Simulation summary

free-standing ZrO2 slab (parent phase: polar orthorhombic Pca21, orientation: (110), cation layers: 8), c-axis polarization, 1 H2O added to each side of the slab, in-plane cell area 37 Å² / r²SCAN+rVV10 (remark: not checked against measurements) / effective coordination number in cation layer 1 (counted from the surface, mean of both faces): 5.9 / effective coordination number in cation layer 2 (counted from the surface, mean of both faces): 6.5 / effective coordination number in cation layer 3 (counted from the surface, mean of both faces): 6.7 / effective coordination number in cation layer 4 (counted from the surface, mean of both faces): 6.7